compound & case & functional & remark & result \\
\hline
a-InGaZnO$_{4}$ obtained at a quenching rate of 270 K ps⁻¹ & O atom (bonded to 1 In, 1 Ga and 1 Zn; 2.58 Å from the defect) at interstitial H (charge -1; as H on metal; nearest metals Zn at 1.6 Å, In at 1.8 Å, Zn at 3.0 Å, Ga at 3.2 Å and In at 3.3 Å) & LAK on r2SCAN geometries & such values missed their lab check; a learned potential made the glass; usually not the lowest form at this charge; includes a lasting rearrangement of the glass & C_Q (e²qQ/h) of ¹⁷O 5.14 MHz \\
α-cristobalite SiO2(101) with 4.9 single silanols per nm² & etch step (*O)3SiCl + HF(g) → (*O)2SiClF + *OH (HF breaking the Si-O back bond), 1.63 nm² cell & HSE06-D3(BJ)//r2SCAN+rVV10 with a ωB97M-V cluster correction & r2SCAN+rVV10 missed its lab check on barriers & forward barrier from the adsorbed state 1.65 eV; transition-state energy relative to the separated reactants 1.05 eV; ΔE‡_rev 0.38 eV \\